DFT results

Task: estimate the r2SCAN+rVV10 result for ferroelectric t-BaTiO3(001) (P4mm) between (001)-oriented platinum plates with no voltage across them (17 cation planes thick, ending in BaO, at -3% biaxial strain, fcc Pt strained to fit the film, single domain, planes counted from the interface that the polarization points away from) (remark: not checked against measurements; an interface reacted).
Answer: out-of-plane polar cation–anion displacement δ_z in cation plane 13 0.26 angstrom, out-of-plane polar cation–anion displacement δ_z in cation plane 14 0.25 angstrom, out-of-plane polar cation–anion displacement δ_z in cation plane 15 0.27 angstrom, out-of-plane polar cation–anion displacement δ_z in cation plane 16 0.24 angstrom and out-of-plane polar cation–anion displacement δ_z in cation plane 17 0.34 angstrom

Q: What does r2SCAN+rVV10 give for ferroelectric t-PbTiO3(001) (P4mm) between (001)-oriented platinum plates with no voltage across them (17 cation planes thick, ending in PbO, fcc Pt strained to fit the film, abrupt single-domain model, with La in place of all the outermost cations at its top interface, polarized away from the top interface, planes counted from the interface that the polarization points away from) (remark: not checked against measurements)?
A: The out-of-plane polar cation–anion displacement δ_z in cation plane 13 is 0.41 angstrom, the out-of-plane polar cation–anion displacement δ_z in cation plane 14 is 0.31 angstrom, the out-of-plane polar cation–anion displacement δ_z in cation plane 15 is 0.41 angstrom, the out-of-plane polar cation–anion displacement δ_z in cation plane 16 is 0.31 angstrom and the out-of-plane polar cation–anion displacement δ_z in cation plane 17 is 0.43 angstrom.